Relaxed structures from a DFT study of these cases:
- C on O's site with added H near the interface of amorphous SiO2 on β-Ga2O3(-201)
- C on O's site near the interface of amorphous SiO2 on β-Ga2O3(-201)

They can include metastable forms and reference structures, such as a clean host or a free molecule. Learned potentials proposed many of the starting structures, and made any amorphous part.

A periodic cell (CGa60HO155Si33, charge +3), relaxed in r2SCAN:
250
Lattice="10.5862 0 0 0.3246 10.5813 0 0 0 27.0751" pbc="T T T"
Ga 8.036 0.593 0.346
Ga 4.141 6.794 0.261
Ga 10.312 2.889 0.589
Ga 1.801 4.76 0.658
O 9.817 1.113 0.831
O 3.549 5.155 0.884
O 5.861 7.145 0.873
O 8.098 9.39 0.873
O 9.009 6.533 1.041
O 1.456 3.045 1.146
O 2.115 0.342 1.204
Ga 6.42 8.818 1.205
O 10.806 8.886 1.243
O 3.091 7.987 1.34
O 7.013 1.612 1.453
O 4.17 2.378 1.476
O 6.34 4.465 1.466
O 5.2 10.098 1.496
O 9.138 3.835 1.593
O 0.883 5.966 1.683
Ga 0.193 0.077 2.237
Ga 4.601 4.085 2.212
Ga 9.081 8.444 2.228
Ga 5.363 1.202 2.318
Ga 7.495 3.236 2.293
Ga 6.631 6.102 2.313
Ga 3.571 9.599 2.343
Ga 2.523 2.088 2.384
Ga 1.536 7.544 2.369
Ga 9.743 5.457 2.507
O 7.243 7.979 2.937
O 9.559 10.052 3.246
O 0.845 1.502 3.307
O 1.768 9.302 3.283
O 3.551 0.733 3.445
O 3.04 3.654 3.43
O 5.144 5.67 3.41
O 10.078 7.285 3.399
O 5.834 2.865 3.473
O 8.003 5.301 3.454
O 6.369 0.116 3.692
O 8.553 2.308 3.71
O 4.547 8.55 3.671
O 0.162 4.41 3.755
O 2.351 6.552 3.783
Ga 8.063 0.611 4.111
Ga 10.288 2.688 4.122
Ga 1.891 4.825 4.188
Ga 4.081 6.872 4.225
Ga 6.234 9.01 4.169
Ga 1.63 9.392 5.149
Ga 9.996 7.312 5.244
Ga 3.486 0.931 5.267
Ga 5.649 3.081 5.258
Ga 7.834 5.199 5.278
O 0.133 0.013 5.913
O 9.495 5.676 5.936
O 1.08 7.774 5.856
O 3.269 9.851 5.871
O 5.14 1.431 5.969
O 10.181 2.822 6.02
O 7.31 3.555 5.963
O 8.778 8.495 5.995
O 6.073 9.107 6.032
O 7.884 0.743 6.064
O 2.339 2.131 6.069
O 4.505 4.239 6.115
O 1.731 4.923 6.08
O 6.648 6.377 6.058
O 3.9 7.032 6.094
Ga 6.137 0.191 6.947
Ga 9.501 10.018 6.938
Ga 0.791 1.516 6.994
Ga 8.486 2.468 6.964
Ga 2.129 6.669 7.047
Ga 2.928 3.671 7.081
Ga 10.589 4.556 7.065
Ga 5.094 5.798 7.079
Ga 7.268 7.879 7.077
Ga 4.269 8.777 7.087
O 9.631 1.146 7.918
O 1.143 3.305 8.129
O 3.319 5.41 8.095
O 5.501 7.583 8.09
O 7.671 9.727 8.055
O 4.963 10.334 8.15
O 9.039 3.943 8.159
O 0.607 6.064 8.165
O 2.763 8.173 8.156
O 10.489 8.92 8.193
O 1.751 0.475 8.329
O 3.927 2.609 8.397
O 6.109 4.796 8.404
O 8.262 6.851 8.385
O 6.952 2.093 8.62
Ga 9.996 7.276 8.822
Ga 7.846 5.128 8.89
Ga 1.563 9.373 8.85
Ga 3.429 0.913 8.958
Ga 5.467 3.236 9.072
Ga 9.44 1.199 9.752
C 7.586 1.9 9.879
Ga 3.063 5.604 9.906
Ga 5.216 7.808 9.91
Ga 7.605 9.821 9.897
Ga 0.907 3.449 9.976
O 9.345 10.082 10.302
H 7.553 2.856 10.418
O 4.739 6.107 10.456
O 6.909 8.261 10.496
O 6.752 0.984 10.648
O 0.365 1.797 10.561
O 2.577 3.954 10.582
O 1.983 6.847 10.716
O 9.79 7.294 10.701
O 1.339 9.477 10.706
O 3.198 1.155 10.803
O 7.651 5.173 10.815
O 4.173 9.044 10.751
O 5.436 3.315 10.966
O 10.324 4.574 10.972
Ga 7.955 7.103 11.582
Ga 0.508 6.204 11.659
Ga 2.643 8.39 11.744
Ga 10.244 9.167 11.656
Ga 5.584 5.069 11.774
Ga 1.393 0.739 11.861
Ga 3.504 2.88 11.939
Ga 8.799 4.345 12.132
Ga 4.423 10.464 12.151
Ga 6.313 1.982 12.353
O 8.621 8.698 12.477
O 6.357 6.517 12.618
O 10.324 0.196 12.668
O 0.668 7.878 12.84
O 2.762 10.021 12.779
O 4.651 1.552 12.853
O 1.902 2.333 12.862
O 4.149 4.472 12.884
O 1.409 5.195 12.978
O 8.941 6.025 12.998
O 3.62 7.315 12.979
O 9.642 3.023 13.228
O 7.003 3.615 13.207
O 5.664 9.427 13.15
O 7.469 0.783 13.376
Ga 7.433 9.525 13.549
Ga 9.232 1.252 13.602
Ga 0.829 3.572 13.657
Ga 3.052 5.747 13.68
Ga 5.341 7.667 13.713
Si 8.369 6.637 14.474
Si 0.529 7.9 14.48
O 7.317 7.89 14.533
Si 6.964 3.888 14.894
O 0.845 9.403 14.944
O 1.614 6.839 15.044
O 9.725 7.302 15.077
O 7.764 5.28 15.159
O 0.664 4.19 15.369
O 4.766 7.234 15.372
O 9.319 0.57 15.49
O 7.657 2.564 15.542
O 5.467 3.987 15.492
O 3.084 5.149 15.654
Si 1.436 5.466 15.953
Si 0.542 10.47 16.108
O 1.188 1.158 16.281
Si 8.098 1.294 16.446
O 3.227 2.785 16.38
Si 4.142 4.102 16.419
O 6.913 0.287 16.843
Si 4.818 8.022 16.755
O 3.881 9.371 16.819
O 6.36 8.458 17.093
Si 2.147 2.02 17.314
O 0.863 5.904 17.354
O 0.417 9.61 17.435
O 8.96 1.7 17.715
O 4.44 4.567 17.931
O 4.225 7.127 17.979
Si 6.755 9.74 17.989
O 3.069 1.075 18.206
O 8.143 4.121 18.161
O 1.307 2.977 18.308
Si 3.805 10.114 18.281
O 9.111 6.427 18.711
Si 4.85 5.9 18.821
O 6.455 6.081 18.752
Si 10.726 6.27 18.772
O 5.368 10.102 18.791
Si 8.491 2.72 18.89
Si 0.952 9.233 18.944
O 8 9.479 18.984
Si 7.883 5.438 19.091
O 2.543 9.478 19.096
O 0.735 7.673 19.241
O 7.105 2.171 19.517
Si 0.658 3.454 19.743
O 0.544 5.067 19.749
O 10.513 10.11 19.843
O 9.758 2.814 19.872
O 4.298 5.901 20.331
Si 8.968 9.764 20.275
O 7.868 4.932 20.617
Si 6.898 1.549 21.019
O 1.495 3.042 21.029
O 8.01 0.395 21.103
O 5.404 0.961 21.167
O 9.101 8.516 21.292
O 3.273 10.327 21.702
Si 7.281 4.331 22.017
Si 4.385 5.596 21.95
O 7.308 2.713 22.053
Si 4.131 0.816 22.158
O 5.722 4.715 22.161
O 3.537 2.287 22.358
Si 2.339 3.346 22.38
O 3.024 4.808 22.352
O 0.883 8.802 22.52
Si 9.827 8.639 22.752
Si 2.156 9.793 22.817
O 4.528 6.891 22.918
O 8.265 4.904 23.149
O 1.182 0.584 23.344
O 9.26 9.989 23.47
O 4.697 0.366 23.601
O 9.341 7.326 23.564
O 1.389 3.129 23.702
O 3.084 9.188 23.992
Si 8.278 6.208 24.109
O 6.748 6.649 24.234
Si 0.87 1.751 24.388
Si 5.222 7.136 24.398
Si 4.424 9.874 24.632
O 9.874 1.615 24.716
O 5.48 8.694 24.825
Si 8.976 0.235 24.856
O 7.657 0.69 25.647
O 8.731 5.784 25.59
O 4.285 6.525 25.555
O 1.589 1.484 25.842
O 9.945 9.707 25.883
O 3.744 0.003 26.052
O 0.263 7.228 26.29
O 1.83 9.399 26.311
Si 2.254 0.218 26.627
O 0.157 4.627 26.693
Si 9.813 6.038 26.729
Si 0.399 8.787 26.651

A periodic cell (CGa60HO155Si33, charge +3), relaxed in r2SCAN:
250
Lattice="10.5862 0 0 0.3246 10.5813 0 0 0 27.0751" pbc="T T T"
Ga 8.01 0.564 0.303
Ga 4.122 6.771 0.253
Ga 10.283 2.876 0.549
Ga 1.784 4.732 0.632
O 9.781 1.104 0.801
O 8.071 9.365 0.829
O 3.526 5.13 0.87
O 5.832 7.129 0.872
O 9.021 6.554 1.016
O 2.066 0.333 1.188
O 1.408 3.036 1.157
Ga 6.396 8.804 1.194
O 10.8 8.876 1.204
O 3.058 7.957 1.32
O 6.958 1.601 1.362
O 4.11 2.351 1.432
O 6.306 4.46 1.423
O 5.149 10.069 1.44
O 9.095 3.845 1.515
O 0.863 5.934 1.66
Ga 0.163 0.063 2.201
Ga 5.323 1.175 2.247
Ga 7.462 3.209 2.207
Ga 4.575 4.049 2.173
Ga 9.063 8.407 2.176
Ga 6.596 6.085 2.297
Ga 1.497 7.518 2.349
Ga 3.537 9.572 2.317
Ga 2.479 2.062 2.373
Ga 9.717 5.433 2.471
O 7.22 7.973 2.916
O 9.541 10.014 3.188
O 0.799 1.473 3.304
O 1.742 9.265 3.26
O 3.494 0.693 3.401
O 5.79 2.839 3.385
O 3.018 3.619 3.427
O 7.987 5.317 3.405
O 5.12 5.629 3.404
O 10.082 7.265 3.367
O 6.343 0.094 3.596
O 8.518 2.278 3.602
O 4.523 8.528 3.649
O 10.707 4.376 3.729
O 2.314 6.524 3.773
Ga 8.04 0.578 4.029
Ga 10.225 2.661 4.103
Ga 1.852 4.79 4.156
Ga 4.053 6.847 4.187
Ga 6.208 9.011 4.153
Ga 1.602 9.335 5.114
Ga 3.419 0.892 5.219
Ga 5.604 3.045 5.166
Ga 7.788 5.189 5.225
Ga 9.98 7.254 5.207
O 5.076 1.388 5.836
O 7.276 3.536 5.826
O 7.94 0.651 5.93
O 9.456 5.63 5.897
O 1.041 7.743 5.873
O 3.216 9.817 5.859
O 0.444 10.529 5.908
O 2.263 2.085 6.037
O 10.089 2.768 6.011
O 6.61 6.371 6.019
O 8.769 8.424 5.966
O 6.048 9.126 6.013
O 1.68 4.877 6.057
O 3.871 6.99 6.062
O 4.489 4.154 6.151
Ga 0.709 1.486 6.924
Ga 9.447 9.979 6.856
Ga 6.137 0.288 6.953
Ga 8.353 2.413 6.963
Ga 5.062 5.775 7.038
Ga 2.099 6.601 7.012
Ga 7.238 7.871 7.041
Ga 4.284 8.763 7.029
Ga 2.849 3.626 7.055
Ga 10.495 4.515 7.06
O 6.81 1.822 7.948
O 9.601 1.082 7.955
O 7.661 9.652 7.986
O 1.07 3.282 8.114
O 8.937 3.914 8.131
O 3.263 5.377 8.084
O 0.55 6.051 8.137
O 5.476 7.555 8.065
O 2.774 8.099 8.124
O 4.874 10.306 8.108
O 6.055 4.74 8.333
O 10.404 8.963 8.274
O 1.632 0.463 8.392
O 3.817 2.563 8.363
O 8.217 6.819 8.366
Ga 5.56 3.005 8.486
Ga 9.94 7.252 8.804
Ga 1.587 9.258 8.767
Ga 7.763 5.105 8.873
Ga 3.378 0.876 8.973
Ga 10.118 0.645 9.639
Ga 7.524 9.882 9.786
Ga 3.066 5.57 9.903
Ga 5.226 7.805 9.884
Ga 0.88 3.467 9.953
O 6.049 0.772 10.302
O 4.747 6.085 10.431
O 5.769 2.956 10.467
O 6.906 8.3 10.48
O 9.078 10.404 10.532
O 2.573 3.92 10.589
O 1.075 9.711 10.552
O 0.399 1.849 10.669
O 1.974 6.856 10.729
O 9.778 7.358 10.692
O 3.187 1.141 10.847
O 7.516 5.261 10.781
O 4.116 8.987 10.751
O 10.354 4.643 10.913
C 6.208 1.847 10.979
H 8.312 2.768 11.237
Ga 7.949 7.084 11.561
Ga 5.717 5.129 11.704
Ga 0.468 6.211 11.704
Ga 10.139 9.198 11.657
Ga 2.675 8.277 11.82
Ga 8.821 4.076 11.92
Ga 1.36 0.744 11.968
Ga 3.381 2.81 11.99
Ga 4.428 10.434 12.138
O 8.613 8.638 12.525
O 6.365 6.554 12.648
O 10.312 0.156 12.741
O 4.268 4.376 12.69
O 2.735 9.942 12.723
O 0.727 7.911 12.81
Ga 6.327 1.931 12.943
O 8.944 5.913 12.931
O 4.54 1.539 12.966
O 1.865 2.315 12.99
O 1.46 5.152 12.988
O 3.676 7.214 13.008
O 5.669 9.423 13.177
O 9.662 3.028 13.444
O 6.875 3.628 13.446
Ga 3.139 5.61 13.627
Ga 7.448 9.445 13.638
O 7.509 0.681 13.673
Ga 9.28 1.257 13.695
Ga 0.795 3.595 13.787
Ga 5.366 7.657 13.779
Si 8.427 6.586 14.412
Si 0.583 7.935 14.466
O 7.339 7.824 14.574
O 1.666 6.896 15.05
O 9.771 7.306 14.981
O 0.883 9.43 14.97
Si 7.012 3.942 15.067
O 7.861 5.306 15.247
O 4.757 7.303 15.431
O 0.705 4.271 15.469
O 9.387 0.592 15.59
O 3.142 5.167 15.614
O 7.692 2.597 15.688
O 5.526 4.068 15.691
Si 1.501 5.557 15.981
Si 0.597 10.471 16.167
O 1.259 1.148 16.351
O 3.244 2.834 16.447
Si 8.161 1.309 16.541
Si 4.148 4.156 16.511
Si 4.839 8.091 16.806
O 6.953 0.324 16.916
O 3.912 9.447 16.874
O 6.389 8.508 17.115
Si 2.184 2.043 17.384
O 0.983 6.007 17.404
O 0.47 9.585 17.475
O 9.025 1.695 17.817
O 4.346 4.652 18.024
O 4.259 7.212 18.044
Si 6.788 9.768 18.037
O 8.208 4.14 18.187
O 3.13 1.132 18.29
O 1.311 2.986 18.356
Si 3.844 10.162 18.352
O 6.477 6.08 18.736
O 9.16 6.448 18.718
Si 0.194 6.311 18.808
Si 4.867 5.969 18.873
O 5.408 10.119 18.857
Si 8.54 2.753 18.95
Si 0.987 9.259 19.002
O 8.038 9.48 19.013
Si 7.919 5.467 19.095
O 2.574 9.523 19.152
O 0.763 7.707 19.333
O 7.133 2.225 19.548
Si 0.694 3.484 19.794
O 0.589 5.096 19.776
O 10.538 10.157 19.872
O 9.788 2.864 19.957
Si 8.995 9.794 20.3
O 4.343 5.986 20.389
O 7.877 4.978 20.627
Si 6.915 1.593 21.043
O 8.006 0.417 21.117
O 1.565 3.068 21.056
O 5.407 1.044 21.181
O 9.136 8.532 21.296
O 3.293 10.391 21.717
Si 7.302 4.371 22.03
Si 4.414 5.643 21.996
O 7.34 2.752 22.075
Si 4.161 0.857 22.197
O 5.744 4.749 22.196
Si 2.371 3.382 22.429
O 3.056 4.844 22.389
O 3.561 2.314 22.482
O 0.921 8.833 22.514
Si 9.869 8.658 22.749
Si 2.182 9.835 22.825
O 4.555 6.94 22.954
O 8.29 4.949 23.152
O 1.194 0.613 23.368
O 9.291 10.013 23.442
O 4.772 0.335 23.596
O 9.392 7.351 23.573
O 1.376 3.172 23.72
O 3.114 9.216 23.986
Si 8.306 6.252 24.109
O 6.787 6.733 24.226
Si 0.853 1.789 24.393
Si 5.248 7.16 24.436
O 9.854 1.642 24.7
Si 4.44 9.901 24.654
Si 8.979 0.246 24.832
O 5.456 8.705 24.942
O 7.643 0.675 25.603
O 8.735 5.805 25.586
O 4.317 6.479 25.556
O 1.54 1.526 25.863
O 9.949 9.712 25.856
O 3.719 0.092 26.026
O 0.289 7.228 26.261
O 1.834 9.417 26.274
Si 2.227 0.249 26.613
Si 0.409 8.79 26.619
O 0.16 4.622 26.653
Si 9.834 6.045 26.711

A periodic cell (CGa60HO155Si33, charge +2, net moment 1 μB), relaxed in r2SCAN:
250
Lattice="10.5862 0 0 0.3246 10.5813 0 0 0 27.0751" pbc="T T T"
Ga 8.011 0.569 0.335
Ga 4.109 6.789 0.286
Ga 10.283 2.872 0.593
Ga 1.78 4.734 0.665
O 9.791 1.095 0.819
O 3.525 5.134 0.873
O 5.829 7.14 0.883
O 8.066 9.368 0.85
O 9.005 6.54 1.029
O 2.068 0.324 1.206
O 1.421 3.024 1.159
Ga 6.39 8.812 1.242
O 10.793 8.868 1.224
O 6.961 1.613 1.384
O 6.309 4.462 1.439
O 3.044 7.969 1.351
O 4.119 2.358 1.456
O 9.093 3.843 1.542
O 5.143 10.08 1.469
O 0.85 5.947 1.664
Ga 0.172 0.056 2.236
Ga 4.576 4.059 2.197
Ga 9.058 8.409 2.201
Ga 5.328 1.182 2.281
Ga 7.463 3.217 2.254
Ga 6.595 6.087 2.313
Ga 2.486 2.068 2.398
Ga 1.487 7.521 2.392
Ga 3.532 9.58 2.364
Ga 9.715 5.433 2.502
O 7.219 7.969 2.933
O 9.544 10.011 3.209
O 0.806 1.477 3.324
O 1.724 9.279 3.299
O 3.496 0.708 3.429
O 5.802 2.849 3.412
O 3.015 3.626 3.44
O 7.979 5.295 3.426
O 5.106 5.642 3.401
O 10.069 7.257 3.383
O 6.359 0.084 3.601
O 8.535 2.267 3.635
O 4.534 8.52 3.647
O 0.136 4.365 3.735
O 2.318 6.511 3.776
Ga 8.05 0.567 4.073
Ga 10.24 2.656 4.154
Ga 1.857 4.788 4.208
Ga 4.046 6.853 4.217
Ga 6.207 9.011 4.183
Ga 5.601 3.055 5.197
Ga 9.965 7.271 5.235
Ga 1.562 9.384 5.177
Ga 3.406 0.917 5.259
Ga 7.792 5.185 5.256
O 5.083 1.397 5.842
O 3.22 9.823 5.835
O 7.279 3.527 5.864
O 9.464 5.625 5.904
O 1.036 7.748 5.856
O 7.926 0.642 5.957
O 10.107 2.787 6.048
O 6.602 6.388 5.989
O 8.765 8.455 5.966
O 6.034 9.125 6.023
O 0.419 10.578 6.004
O 2.28 2.106 6.118
O 4.481 4.198 6.122
O 1.687 4.89 6.09
O 3.853 7.009 6.079
Ga 6.124 0.271 6.967
Ga 8.364 2.386 6.963
Ga 5.061 5.799 7.039
Ga 7.237 7.875 7.031
Ga 9.429 9.998 6.973
Ga 0.697 1.522 7.075
Ga 2.889 3.658 7.096
Ga 10.509 4.519 7.09
Ga 2.086 6.648 7.058
Ga 4.233 8.783 7.076
O 9.502 1.171 8.049
O 6.821 1.754 8.004
O 7.644 9.609 7.999
O 3.278 5.398 8.1
O 0.555 6.04 8.147
O 5.456 7.545 8.06
O 2.694 8.181 8.112
O 4.879 10.341 8.072
O 1.096 3.292 8.157
O 8.942 3.909 8.182
O 6.109 4.779 8.301
O 8.247 6.808 8.324
O 10.402 8.936 8.271
O 1.701 0.488 8.352
O 3.948 2.639 8.437
Ga 5.706 3.043 8.581
Ga 9.957 7.249 8.809
Ga 1.511 9.381 8.833
Ga 3.395 0.931 8.905
Ga 7.794 5.135 8.92
Ga 7.51 9.681 9.825
Ga 9.111 1.462 9.883
Ga 3.082 5.5 9.929
Ga 5.24 7.669 9.895
Ga 0.869 3.384 10.012
H 5.903 1.061 10.327
O 6.42 2.997 10.422
O 4.797 5.942 10.438
O 6.956 8.06 10.436
O 9.107 10.291 10.428
O 0.239 1.778 10.607
O 2.567 3.859 10.603
O 5.907 0.163 10.676
O 2.012 6.761 10.741
O 9.807 7.309 10.692
O 4.16 8.88 10.694
O 1.298 9.453 10.691
O 3.144 1.143 10.757
O 7.578 5.266 10.847
C 7.618 2.492 10.916
O 10.308 4.563 10.979
Ga 7.997 7.057 11.633
Ga 10.184 9.197 11.567
Ga 0.495 6.18 11.681
Ga 2.652 8.352 11.739
Ga 1.411 0.664 11.808
Ga 5.737 5.122 11.818
Ga 4.617 10.425 11.908
Ga 3.435 2.775 11.971
Ga 8.739 4.117 12.019
O 8.646 8.653 12.491
O 4.833 1.641 12.613
Ga 6.611 1.985 12.636
O 10.385 0.103 12.693
O 4.251 4.377 12.723
O 6.363 6.57 12.713
O 2.92 10.016 12.664
O 0.717 7.86 12.819
O 1.894 2.263 12.919
O 1.454 5.123 12.974
O 8.938 5.921 13.008
O 3.64 7.246 12.984
O 5.684 9.434 13.186
O 9.654 2.964 13.326
O 6.924 3.734 13.397
O 7.559 0.684 13.623
Ga 9.341 1.174 13.643
Ga 3.116 5.639 13.592
Ga 7.459 9.448 13.595
Ga 0.814 3.536 13.691
Ga 5.304 7.708 13.753
Si 8.425 6.612 14.478
Si 0.589 7.901 14.453
O 7.377 7.869 14.601
Si 7.013 3.96 15.043
O 1.663 6.845 15.039
O 9.79 7.298 15.043
O 0.917 9.397 14.959
O 7.848 5.323 15.304
O 0.699 4.192 15.396
O 4.769 7.285 15.422
O 9.413 0.58 15.557
O 7.7 2.6 15.634
O 3.127 5.127 15.605
O 5.524 4.046 15.664
Si 1.477 5.483 15.931
Si 0.618 10.447 16.138
O 1.275 1.125 16.339
Si 8.165 1.304 16.478
O 3.265 2.801 16.456
Si 4.149 4.139 16.488
Si 4.848 8.077 16.792
O 6.97 0.308 16.879
O 3.926 9.437 16.862
O 6.395 8.489 17.124
Si 2.188 2.02 17.375
O 0.937 5.911 17.359
O 0.477 9.58 17.459
O 9.01 1.693 17.771
O 4.357 4.64 18.004
O 4.258 7.204 18.035
Si 6.802 9.767 18.014
O 8.171 4.12 18.179
O 3.111 1.107 18.305
O 1.308 2.964 18.344
Si 3.854 10.144 18.339
O 6.469 6.075 18.749
O 9.147 6.426 18.699
Si 10.767 6.27 18.761
O 5.423 10.129 18.835
Si 8.517 2.726 18.918
Si 4.858 5.957 18.859
Si 1.003 9.224 18.97
O 8.048 9.486 19.004
Si 7.908 5.45 19.088
O 2.591 9.481 19.137
O 0.774 7.665 19.266
O 7.121 2.186 19.535
Si 0.672 3.462 19.772
O 0.567 5.073 19.756
O 9.768 2.836 19.923
O 10.563 10.111 19.864
Si 9.014 9.777 20.288
O 4.329 5.969 20.376
O 7.884 4.963 20.623
Si 6.93 1.561 21.037
O 8.053 0.414 21.109
O 1.518 3.057 21.055
O 5.44 0.972 21.203
O 9.133 8.523 21.299
O 3.303 10.343 21.719
Si 7.302 4.353 22.02
Si 4.408 5.622 21.982
O 7.338 2.734 22.062
Si 4.16 0.828 22.186
O 5.742 4.73 22.175
O 3.564 2.3 22.383
Si 2.365 3.358 22.403
O 3.049 4.821 22.373
O 0.911 8.808 22.531
Si 9.853 8.645 22.76
Si 2.181 9.805 22.829
O 4.547 6.909 22.954
O 8.282 4.928 23.152
O 1.204 0.597 23.348
O 9.281 9.999 23.46
O 4.72 0.375 23.628
O 9.361 7.337 23.575
O 1.409 3.138 23.72
O 3.108 9.196 23.999
Si 8.294 6.223 24.122
O 6.766 6.671 24.251
Si 0.877 1.758 24.397
Si 5.238 7.149 24.436
O 9.879 1.617 24.706
Si 4.436 9.886 24.659
Si 8.987 0.233 24.854
O 5.49 8.707 24.866
O 7.66 0.682 25.627
O 8.742 5.779 25.593
O 4.291 6.531 25.576
O 1.58 1.486 25.853
O 9.951 9.696 25.868
O 3.733 0.025 26.062
O 0.273 7.216 26.273
O 1.831 9.392 26.294
Si 2.238 0.214 26.638
Si 0.403 8.773 26.644
O 0.156 4.61 26.677
Si 9.826 6.029 26.736
